| formula | space group | system | theory | remark | result |
|---|---|---|---|---|---|
| tetragonal C1 Hf1 N2 Nb2 | I4mm | (110) surface, 6.7 Å thin film | GGA-PBEsol | - | density of states within about 0.2 eV of the Fermi level 0.386 states/eV per atom |
| rhombohedral Mg3 Pb4 S7 | R-3m | neutral point defect Va_Mg (site 1 of 2), periodic cell with 42 atoms | HSE06 | - | calculated widest gap near the Fermi level 0.691 eV; calculated gap between filled and empty levels 0.000 eV |
| rhombohedral B1 Br2 O3 Rb1 Zn2 | R32 | point defect Se_Br, substitution level 1/8 | optPBE-vdW | doubtful: it includes the strain energy of another functional's geometry | substitution energy 2.78 eV |
| rhombohedral O3 Pt1 Sr1 | R-3 | (10-11) surface, 9.2 Å thin film | HISS | - | ionization potential 6.26 eV |